DFT results

hybrid DFT (HSE06) gives an Se_As substitution at an As dangling-bond site (one As, one Ga and one In back-bond) near the Al2O3/As-terminated In0.5Ga0.5As(001) interface (0.9 Å beneath the top (001) surface of In0.5Ga0.5As, As-terminated, in contact with Al2O3, interface 1) (remark: one site in one model; this method missed its lab check) an isotropic hyperfine coupling constant A_iso of the 75As nucleus with the most spin density, charge state -1 of -23.4 MHz.
hybrid DFT (HSE06) predicts that As on Ga's site near the interface of HfO2 on GaAs(110) (1.1 Å into the GaAs from interface 2, the lower (110) face of GaAs against HfO2, at a site bonded to 3 As + 1 O) (remark: one site in one model; the defect moves or rebonds away from this site; this method missed its lab check) has an isotropic hyperfine coupling constant A_iso of the 75As nucleus with the most spin density, charge state -3 of 120.5 MHz.